Q: What does DFT-PBEsol give for ZrCo2SrO6 (space group P4/mmm) (at 12 GPa)?
A: The lattice parameter a is 3.591 Å, the cell length c is 7.397 Å, the ρ is 6.837 g/cm3 and the mean nearest-neighbour distance is 1.955 Å.

Q: What does DFT-PBE give for Ge2Bi2Te5 (space group Cm) (+0.8% biaxial strain in the (001) plane)?
A: The lattice parameter a is 13.94 Å, the lattice constant b is 6.247 Å, the cell length c is 9.799 Å, the ρ is 6.522 g/cm3, the mean nearest-neighbour distance is 2.876 Å and the shortest Ge nearest-neighbour distance is 2.744 Å.
In the lab, unstrained Ge2Bi2Te5 (trigonal, P-3m1) shows a density of 7.244 g/cm³ (calculated from lattice parameters).

Task: estimate the DFT-r2SCAN result for AlIn2YO6 (space group R3) (uniaxial [0001] strain of -0.8%).
Answer: lattice parameter a 5.398 Å, cell length c 14.27 Å, ρ 6.110 g/cm3, mean nearest-neighbour distance 2.006 Å, shortest In nearest-neighbour distance 2.107 Å and maximum first-shell In–neighbour separation r_max 2.292 Å

Q: What does DFT-r2SCAN give for NaPO3 (space group R-3c)?
A: The lattice parameter a is 5.339 Å, the cell length c is 16.13 Å, the ρ is 2.551 g/cm3, the mean nearest-neighbour distance is 1.656 Å, the shortest P nearest-neighbour distance is 1.479 Å and the maximum first-shell P–neighbour separation r_max is 1.479 Å.
As measured, NaPO3 (Pnma) has a density of 2.49 g/cm³ (anhydrous).

Q: What does PBE+U give for MnNaOF3 (space group P2_1)?
A: The lattice parameter a is 5.382 Å, the lattice constant b is 4.844 Å, the cell length c is 5.825 Å and the angle between the a and c axes of the conventional cell is 104.1 deg.

Task: estimate the DFT-PBEsol result for alpha-tantalum metal.
Answer: lattice parameter a 3.283 Å, ρ 16.98 g/cm3 and mean nearest-neighbour distance 2.843 Å
As measured, Ta (Im-3m) has a = 3.296 Å (bcc) and a density of 16.654 g/cm³ (at STP).

Q: What does DFT-PBEsol give for Ti2Ru4RhAl3 (space group P4mm) (-0.75% biaxial strain in the (110) plane)?
A: The lattice parameter a is 3.014 Å, the cell length c is 14.81 Å, the ρ is 8.440 g/cm3, the mean nearest-neighbour distance is 2.566 Å, the shortest Rh nearest-neighbour distance is 2.607 Å and the maximum first-shell Rh–neighbour separation r_max is 3.014 Å.

Q: What does DFT-PBE give for Co3Ir (space group Cmc2_1)?
A: The lattice parameter a is 8.292 Å, the lattice constant b is 5.134 Å, the cell length c is 4.494 Å, the ρ is 12.81 g/cm3, the mean nearest-neighbour distance is 2.524 Å and the shortest Co nearest-neighbour distance is 2.522 Å.